We ran PET-MAD-S 1.6 (machine-learned potential) on platinum palladium silicide (PtPdSi2) in P21/m, No. 11 (remark: without LO-TO splitting) and found that its highest Γ-point phonon frequency is 381 cm-1.

When yttrium zirconium arsenide (YZrAs) in I4/mmm, No. 139 is calculated with PBEsol (remark: without LO-TO splitting), the highest Γ-point phonon frequency is 239 cm-1.

When calcium rhodium gallium germanide (CaRh2GaGe) in P4/nmm, No. 129 is calculated with PBEsol (remark: without LO-TO splitting), the highest Γ-point phonon frequency is 270 cm-1.

We ran PET-OMAD-S (machine-learned potential) on Pd4CuAl3 intermetallic in P4/mmm, No. 123 (remark: without LO-TO splitting) and found that its highest Γ-point phonon frequency is 322 cm-1.

We ran PET-OMat-S (machine-learned potential) on SrScAgTe3 in P21/m (remark: without LO-TO splitting) and found that its highest Γ-point phonon frequency is 213 cm-1.

We ran PBEsol on barium lanthanum selenide (BaLa2Se3) in P-3m1, No. 164 (remark: without LO-TO splitting) and found that its highest Γ-point phonon frequency is 183 cm-1.

When YScAuAg intermetallic in F-43m, No. 216 is calculated with PET-MAD-S 1.6 (machine-learned potential) (remark: without LO-TO splitting), the highest Γ-point phonon frequency is 184 cm-1.

When strontium osmium oxide (SrOs2O6) in P-31m, No. 162 is calculated with PBEsol (remark: without LO-TO splitting), the highest Γ-point phonon frequency is 654 cm-1.

When gold copper fluoride (AuCuF6) in P21/c, No. 14 is calculated with PBEsol (remark: without LO-TO splitting), the highest Γ-point phonon frequency is 548 cm-1.

When RhPCl2 in P3m1, No. 156 is calculated with vdW-DF2 (remark: without LO-TO splitting), the highest Γ-point phonon frequency is 543 cm-1.

We ran PBEsol on Ta2RuAl3 intermetallic in P63/mmc, No. 194 (remark: without LO-TO splitting) and found that its highest Γ-point phonon frequency is 544 cm-1.

We ran PET-OMat-S (machine-learned potential) on BaMgAsH in P4/nmm (remark: without LO-TO splitting) and found that its highest Γ-point phonon frequency is 803 cm-1.

We ran r2SCAN+D3(BJ) on Zr2TiS4Se2 in Cm, No. 8 (remark: without LO-TO splitting) and found that its highest Γ-point phonon frequency is 344 cm-1.

When NiAuIn2 intermetallic in P-3m1, No. 164 is calculated with PBEsol (remark: without LO-TO splitting), the highest Γ-point phonon frequency is 226 cm-1.

When Co8In in I4/mmm is calculated with r2SCAN (remark: without LO-TO splitting), the highest Γ-point phonon frequency is 288 cm-1.

We ran PBEsol on Ti2CAs in R-3m, No. 166 (remark: without LO-TO splitting) and found that its highest Γ-point phonon frequency is 597 cm-1.